Computed values

| Formula | Case | Method | Remark | O 1s BE shift vs. mean O BE of the defect-free film [eV] |
|---|---|---|---|---|
| amorphous InGaZnO$_{4}$ with a low mass density of 5.53 g cm⁻³ | O atom (neighbours Ga at 1.87 Å (which has 4 O), Zn at 2.01 Å (4 O), In at 2.20 Å (5 O); 3.89 Å from the defect) at an O vacancy holding one H (charge -1; as H on metal; the missing O was bonded to 3 In and 1 Ga; nearest metals Ga at 2.0 Å, In at 2.2 Å, In at 2.3 Å, In at 2.7 Å and In at 3.0 Å) | LAK ΔSCF on r²SCAN geometries | not checked against measurements; a learned potential made the glass; metals trap two of the electrons, and in HSE06 such forms are almost never as stable as charge +1; without the cell's charged background, about 0.2 eV higher per unit of positive charge | -0.13 |